* CCHCHCHC(a) → CHCHCHC(a) + C(a) on the platinum (111) surface: RPBE//rev-vdW-DF2 (remark: the barrier may be too low, as DFT didn't follow the whole path) transition-state energy relative to the adsorbed reactant 1.87 eV
* reaction Ru(CH2CHCHCH2)(PhEt)* → Ru(CH2CHCHCH)(PhEt)* + H* on Ru(0001) precovered with 7.5 O per nm², 1.59 nm² cell, PhEt: ethylbenzene: r2SCAN+rVV10//rev-vdW-DF2 (remark: the same calculation in rev-vdW-DF2 missed its lab check on clean surfaces' barriers; an adsorbate's ring lies on the surface, and has nearly left its metal; an adsorbed state may be short-lived; the barrier may be far too high, as the path may not begin at the reactant's lowest pose) transition-state energy relative to the adsorbed reactant 0.83 eV
* decomposition of surface-bound Ir(CH2CHCH2)3 to surface-bound Ir(CH2CHCH2)2(CH2CCH2) and H on Ir(111) with 7.4 coadsorbed O atoms per nm², periodic surface cell of 1.61 square nanometres: rev-vdW-DF2 (remark: this method missed its lab check on clean surfaces' barriers; the barrier may be far too high, as the path may not begin at the reactant's lowest pose) transition-state energy relative to the adsorbed reactant 0.77 eV
* reaction AlI3* → AlI2* + I* on Al-terminated θ-CuAl2(001) precovered with 2.2 dmap per nm², 1.83 nm² cell, dmap: 1-dimethylamino-2-propoxide: r2SCAN+rVV10//rev-vdW-DF2 (remark: the same calculation in rev-vdW-DF2 missed its lab check on clean surfaces' barriers; the surface itself rearranges) transition-state energy relative to the adsorbed reactant 0.24 eV